[OFR2] Ag-Al compound Ag2Al3 in R-3m, rhombohedral: electronic DOS in a window of about ±0.4 eV centered on the Fermi energy = 0.308 states/eV per atom
[DFT (LDA)] gamma-trititanium pentaoxide: electronic DOS in a window of about ±0.4 eV centered on the Fermi energy = 0.713 states/eV per atom
[DFT (PBEsol)] Hf-Ni-Zn-Al compound HfNi2ZnAl4 in I4/mmm, tetragonal, W substituting for Hf, 1 of 4 replaced: electronic DOS in a window of about ±0.4 eV centered on the Fermi energy = 0.327 states/eV per atom
[hybrid DFT (HSE06)] Ir-Pt compound IrPt2 in P-3m1, trigonal: electronic DOS in a window of about ±0.4 eV centered on the Fermi energy = 1.023 states/eV per atom
[MS0] Ba3FeBi2O9 in P-3m1, neutral O vacancy (next to 2 Bi), 30-atom cell: electronic DOS in a window of about ±0.4 eV centered on the Fermi energy = 0.108 states/eV per atom, spin polarization near EF = 25.84 %, total magnetic moment per cell = 7.809 μB, maximum atom-resolved spin moment = 3.515 μB
[DFT (PBEsol)] mitrofanovite Pt3Te4: electronic DOS in a window of about ±0.4 eV centered on the Fermi energy = 0.334 states/eV per atom
[DFT (PBEsol)] Sc4CuSeS2 in P2/m, monoclinic: electronic DOS in a window of about ±0.4 eV centered on the Fermi energy = 0.554 states/eV per atom
[r2SCAN+SOC] tantalum niobium vanadium carbide Ta2Nb2V3C7 in R-3m, rhombohedral, Si substituting for C (next to 6 V), with 4.76% silicon: electronic DOS in a window of about ±0.4 eV centered on the Fermi energy = 0.473 states/eV per atom
[DFT (LDA)] titanium selenide Ti3Se4 in P63/m, hexagonal, N substituting for Se (6-fold site), with 6.25% nitrogen: electronic DOS in a window of about ±0.4 eV centered on the Fermi energy = 0.545 states/eV per atom
[LAK] anti-ThCr2Si2-type La2BiO2: electronic DOS in a window of about ±0.4 eV centered on the Fermi energy = 0.160 states/eV per atom
[DFT (r2SCAN)] barium iridium platinum germanide Ba2IrPtGe in P4/nmm, tetragonal: electronic DOS in a window of about ±0.4 eV centered on the Fermi energy = 0.393 states/eV per atom
[DFT (LDA)] Ni3B in P1, Cu substituting for Ni (next to 3 B and 10 Ni), 1 in 24: electronic DOS in a window of about ±0.4 eV centered on the Fermi energy = 0.823 states/eV per atom
[DFT (PBEsol)] tungsten aluminum selenide W4AlSe8 in F-43m, cubic: electronic DOS in a window of about ±0.4 eV centered on the Fermi energy = 0.557 states/eV per atom
[DFT (r2SCAN)] vanadium molybdenum gallium carbide VMo3Ga2C2 in P3m1, trigonal, neutral Ga-on-vanadium antisite defect, 32-site supercell: electronic DOS in a window of about ±0.4 eV centered on the Fermi energy = 0.539 states/eV per atom
[DFT (r2SCAN)] B2 rhodium aluminide, Li substituting for Rh, 1 of 32 replaced: electronic DOS in a window of about ±0.4 eV centered on the Fermi energy = 0.283 states/eV per atom
[hybrid DFT (HSE06)] Mg-Co compound Mg4Co in C2/c, monoclinic, Mn substituting for Co, 1 of 6 replaced: electronic DOS in a window of about ±0.4 eV centered on the Fermi energy = 0.329 states/eV per atom, spin polarization near EF = -11.16 %, total magnetic moment per cell = 11.55 μB, maximum atom-resolved spin moment = 4.065 μB
[hybrid DFT (HSE06)] hafnium zirconium cobalt silicide Hf3Zr3Co4Si6 in Amm2, orthorhombic, Au substituting for Co (site 2 of 2), 1 of 12 replaced: electronic DOS in a window of about ±0.4 eV centered on the Fermi energy = 0.449 states/eV per atom
[DFT (PBEsol)] Zr-Co-Ni compound Zr3Co8Ni in Cm, monoclinic, neutral Zr vacancy (next to 12 Co and 4 Zr), 36-site supercell (remark: doubtful: it relaxed to a cell whose proportions differ from the given one's by over 8%): electronic DOS in a window of about ±0.4 eV centered on the Fermi energy = 1.354 states/eV per atom, spin polarization near EF = -47.54 %, total magnetic moment per cell = 22.57 μB, maximum atom-resolved spin moment = 1.207 μB
[DFT (LDA)] orthorhombic iron tetraboride, Al substituting for B (6-fold site), 1 of 32 replaced: electronic DOS in a window of about ±0.4 eV centered on the Fermi energy = 0.365 states/eV per atom
[DFT (PBEsol)] La-Ni-Rh-Sn compound LaNiRhSn2 in P4/nmm, tetragonal, neutral Ni vacancy, 30-site supercell: electronic DOS in a window of about ±0.4 eV centered on the Fermi energy = 0.588 states/eV per atom
[DFT (r2SCAN)] ordered Zr1.75Ti0.25Co in C2/m, monoclinic, closely spaced impurity pair: electronic DOS in a window of about ±0.4 eV centered on the Fermi energy = 1.054 states/eV per atom, energy of the pair relative to the two isolated defects = -0.061 eV
[DFT (r2SCAN)] FeCo2Pt in P4/mmm: electronic DOS in a window of about ±0.4 eV centered on the Fermi energy = 0.708 states/eV per atom, spin polarization near EF = -66.71 %, maximum atom-resolved spin moment = 3.175 μB
[r2SCAN+SOC] Rh2Ga2Ge in P-3m1, Pb substituting for Ga, 1 in 12: electronic DOS in a window of about ±0.4 eV centered on the Fermi energy = 0.442 states/eV per atom
[DFT (r2SCAN)] Rh-Ga compound Rh7Ga in Fm-3m, cubic, Si substituting for Ga, 1 of 4 replaced: electronic DOS in a window of about ±0.4 eV centered on the Fermi energy = 0.979 states/eV per atom